According to r²SCAN, Y2InSi2 (Pbam) has a ⟨V_Bader⟩(Y) of 16.6 Å3, a ⟨V_Bader⟩(In) of 29.4 Å3 and a ⟨V_Bader⟩(Si) of 23.8 Å3.